Compound	Symmetry	Case	Functional	Remark	Result
bare Cu(111) slab	-	reaction MoCl5 → MoCl4* + Cl* at a full inhibitor layer of 3-hexyne (bound by hexyne → C6H9* + ½ H2; 2.7 per nm²), 1.48 nm² periodic slab, gas held at 10 Pa	transition-state theory on r2SCAN+rVV10	not checked against measurements; from a constrained structure, not a true saddle; the inhibitors move aside, over an unknown barrier; the product can fall back, so it assumes a further step that takes 1 s; with estimated vibrations	log10(net TOF / s⁻¹) at 250 °C, without competing reactions 1.5; log10(net TOF / s⁻¹) at 400 °C, without competing reactions 1.2; log10(net TOF / s⁻¹) at 550 °C, without competing reactions -0.4
dissociative electron capture by gaseous C2F5CH2OH to give CF3CFCH2OH⁻ and atomic fluorine	-	parent molecule: 2,2,3,3,3-pentafluoro-1-propanol	r2SCAN-D4//ωB97X-D3(BJ)	not checked against measurements	thermochemical threshold Eth(0 K) 3.20 eV
wurtzite AlN	P63mc	interstitial P, with the pure elements as reservoirs	rev-vdW-DF2 with HSE06 band edges	a lower state may be missing; not checked against measurements	formation energy (EF = Eg/2) 7.86 eV; stable charge state q at midgap EF 0.00 e
gaseous CrF2	-	name: chromium difluoride	ωB97X-D3(BJ)	-	centre-to-ligand Cr–F distance 1.780 angstrom; angle between two Cr–F bonds 137 °
NiAl	No. 221	free-standing wire, 0.79 nm across and running along [100],, wire stoichiometry Al6Ni6, 12 atoms in the 1D unit cell	PBEsol on rescaled r2SCAN geometries	functionals differ widely on its moments; its moments gain little, and may vanish with more k-points	largest atomic moment, m_max 0.00 μB
L10 TiAl(101) / 7 atomic planes of Ta-terminated rock-salt TaN(111) / L10 TiAl(101) junction	-	stack listed bottom to top, 8:13:8 surface unit cells, maximum strain 1.2%, twist between close-packed rows of successive crystals 14° then 14°, leads aligned	RPBE	the same calculation in r2SCAN missed its lab check; an idealized interface	Wad between TaN and the overlying TiAl 3.72 J/m2
electron-induced ion-pair dissociation of gaseous RhBr(CO)3 into CO⁺ and RhBr(CO)2⁻	-	-	B2GP-PLYP-D3(BJ)//ωB97X-D3(BJ)	not checked against measurements	thermochemical threshold Eth(0 K) 12.98 eV
reaction 3 MoO2F2(g) + 4 CH3CH2OH(g) → Mo(s) + 2 MoOF3(g) + 8 CO(g) + 12 H2(g)	-	-	optB88-vdW//rev-vdW-DF2	this method missed its lab check, putting depositions too far uphill	ZPE-uncorrected reaction energy (electronic energies only) 16.20 eV; ΔrG at 200 °C, pi = 1 bar for every gas 3.70 eV; ΔrG at 300 °C, pi = 1 bar for every gas 1.68 eV; ΔrG at 400 °C, pi = 1 bar for every gas -0.37 eV